Simulation summary

formula	symmetry	system	theory	largest atomic spin magnetic moment [μB]
Mg2Fe2SiO7	P-42_1m, no. 113	-	r2SCAN	3.980
CoZnTe2	P-4m2	-	PBEsol+U	2.286
V2AgB2	Cmcm	-	PBE	0.000
La2InFeO6	R-3, no. 148	-	PBEsol	3.957
CrPtAs	P-62m, no. 189	-	LDA	3.362
CdMnS2	P3m1, no. 156	with the lattice vectors of CdMnSe2	LDA	4.772
VO2	I4/m	-	LDA	1.124
HfNbTi2O8	P422, no. 89	-0.8% (100) biaxial strain	PBEsol	0.540